| Formula | Space group | System | Functional | Remark | Result |
|---|---|---|---|---|---|
| Ba2CaNi3Sn3Ge6 | Fmm2 | - | PBEsol | - | enthalpy of formation -0.47 eV per atom |
| As3Ga3InSb | P3m1, #156 | Ge-on-Ga substitution (next to 1 As and 3 Sb), 1 of 12 replaced | HSE06 | - | calculated max. energy gap near EF 0.243 eV; calculated ε(lowest unoccupied) − ε(highest occupied) 0.000 eV |
| Ag4C4N4S3Te | Pm, #6 | - | vdW-DF2 | doubtful: it includes the strain energy of another functional's geometry | excess enthalpy over a mechanical mixture of Pnnm AgCNS and Pnnm AgCNTe 9.265 meV per atom |
| InAl2P2As | I-4m2 | (100) surface, 6.0 Å film | HISS | doubtful: it includes the strain energy of another functional's geometry | γ_surf 0.97 J m⁻² |
| Ga2In2SSe3 | P3m1, #156 | neutral S interstitial, 48-atom cell, μi = μi(pure element) | MACE-MPA-0+D3(BJ) (machine-learned potential) | - | formation enthalpy 0.96 eV |
| Ca2Ni4P3Zn | P-4m2, #115 | neutral C interstitial, periodic cell with 30 atoms | LDA | - | DOS near EF (about ±0.4 eV) 0.463 states/eV per atom |
| Hf2S8TiZr | Pm, #6 | isolated sheet, 1 layer thick | rev-vdW-DF2 | - | energy of cleavage 0.34 J m⁻² |
| SeSiU | I4/mmm, #139 | Bi-on-Se substitution, 25% Bi substitution | HSE06 | - | net spin magnetic moment per cell 7.518 Bohr magnetons; highest spin magnetic moment among all atomic sites 1.903 Bohr magnetons |
| Ag3Sc3Se2Te4 | C2/m, #12 | - | PBEsol | - | enthalpy of formation -0.88 eV per atom |
| BaIrPdO6 | P312 | - | r2SCAN-L | - | highest spin magnetic moment among all atomic sites 1.299 Bohr magnetons |
| GaMg2Pt9 | P4/mmm, #123 | - | TPSS | - | DOS near EF (about ±0.4 eV) 0.714 states/eV per atom |
| MoNbSi | Pnma, #62 | (001) surface, t_film = 16.1 Å | PBEsol | - | calculated energy gap 0.00 eV |
| Hf2Pd9Sn | P4/mmm | Zr substituting for Hf, 1 in 4 | TASK | - | DOS near EF (about ±0.4 eV) 0.155 states/eV per atom |
| F6MnNaRb2 | - | slab model of the (100) surface, approximately 12 Å thick, with H on the outermost F sites | HSE12 | - | ionization potential (IP) 4.97 eV |
| Al5Ni2Pt2Ru | P4mm, #99 | neutral missing Ni atom (14-fold site), periodic cell with 40 atoms | r2SCAN | - | average nearest-neighbor outward relaxation at the defect site -0.016 Å; greatest distance moved by any host atom 0.080 Å |
| Cs2MgP2Pb | P-4m2, #115 | - | r2SCAN | - | V/N 32.8 Å³/atom |
| β′-Mg9Si5 | - | Al-on-Mg substitution (11-fold site), 1 of 18 replaced | MS-PBEl | - | DOS near EF (about ±0.4 eV) 0.149 states/eV per atom |
| Li2SiZn | F-43m, #216 | - | r2SCAN | - | hole conductivity effective mass (directional harmonic mean) 0.122 m0 |
| Si4TiV | C2/m, #12 | - | PBEsol | - | enthalpy of formation -0.53 eV per atom |
| Ge2MoSi6W3 | C2/m, #12 | - | PBEsol | - | DOS near EF (about ±0.4 eV) 0.157 states/eV per atom |
| CaCu2O4 | Pmna, #53 | P-on-O substitution (site 1 of 2), 1 of 16 replaced | LDA | - | calculated max. energy gap near EF 0.243 eV; calculated ε(lowest unoccupied) − ε(highest occupied) 0.243 eV |
| NiSe | P4_2/mnm, #136 | (110) surface, t_film = 9.1 Å | HSE06 | doubtful: it includes the strain energy of another functional's geometry | γ_surf 1.08 J m⁻² |
| SrTa2O6 | P-31m | (11-20) surface, 5.3 Å film | r2SCAN+D3(BJ)-ATM | - | ionization potential (IP) 6.94 eV |
| CdPb3SSe3 | Cm, #8 | (010) surface, t_film = 8.4 Å | HISS | doubtful: it includes the strain energy of another functional's geometry | γ_surf 0.22 J m⁻² |